Simulation summary

crystal & space group & system & method & remark & direction-averaged hole mass mh (harmonic mean) [m0] \\
\hline
beta-NaFeO2-type zinc germanium nitride & - & - & DFT (LDA) & - & 0.493 \\
CdHg5Te6 & C2 & - & DFT-PBEsol & - & 0.570 \\
ScIn2GaO6 & R3 & -2% axial strain in the [1-100] direction & DFT (LDA) & doubtful & 1.786 \\
SrAl2HfO6 & I-42m & - & DFT-PBEsol & - & 0.972 \\
TaNb3N4 & Pmm2 & -1.5% axial strain in the [010] direction & DFT-PBE & doubtful & 0.843 \\
Li2BiNbO6 & R3 & - & PBE+U & doubtful & 2.544 \\
cubic ZrO2 & Fm-3m & at 3 GPa & DFT-PBEsol & - & 0.701 \\
chromium(II) iodide (CrI2) & P21 & - & r2SCAN+D3(BJ) & doubtful & 2.083 \\